Computed values

| Compound | Symmetry | Case | Theory | Remark | Isotropic ¹H HFCC a_iso [MHz] | T(¹H) (A∥ = A_iso + 2T) [MHz] | net spin within the atom's Voronoi cell [electrons] |
|---|---|---|---|---|---|---|---|
| HfSiO4 | I41/amd | La on Hf's site next to interstitial H, charge +1, spin 1/2, about C1 symmetry, nucleus: H with 1 O at 0.99 Å and 1 La at 2.64 Å, part of the defect, 6.73 Å from the atom with the most spin | r²SCAN on HSE06 geometries | the defect's images may have set the spin's place | 0.02 | 0.28 | 0.000 |